DFT results

Q: What does r2SCAN+rVV10 give for polar orthorhombic (Pca21) Hf0.5Zr0.5O2 with Ge on 6.25% of the cation sites (clamped to the polar phase's (111) plane at -1% biaxial strain, in its own lowest orientation, one quasi-random Hf15Zr15Ge2O64 cell)?
A: The effective coordination number of Ge is 5.5, the mean bond length of Ge is 1.911 Å, the effective coordination number of Hf is 6.5, the mean bond length of Hf is 2.114 Å, the effective coordination number of Zr is 6.6 and the mean bond length of Zr is 2.131 Å.

Q: What does r2SCAN+rVV10 give for ZrO₂:Ge (Pca2₁, Ge on 6.25% of cation sites) (clamped to the polar phase's (001) plane at -3% biaxial strain, in its own lowest orientation, one quasi-random Zr30Ge2O64 cell)?
A: The effective coordination number of Ge is 5.7, the mean bond length of Ge is 1.918 Å, the effective coordination number of Zr is 6.5, the mean bond length of Zr is 2.130 Å, the effective coordination number of O is 3.2 and the mean bond length of O is 2.110 Å.